DFT results

Q: What does DFT (r2SCAN) give for a Ta_Hf-In_Hf pair in baddeleyite-type hafnia (in its lowest form at each charge) (remark: the supercell may bias an open shell's anisotropy; not checked against measurements)?
A: The biaxial strain coefficient of the formation energy ((001) plane, tensile strain positive) in charge state -1, Fermi energy at the valence-band maximum is -24 meV/% and the strain sensitivity of the charged-state formation energy at the VBM, q = -1, uniaxial tensile stress along [100], signed per unit tensile strain is -52 meV/%.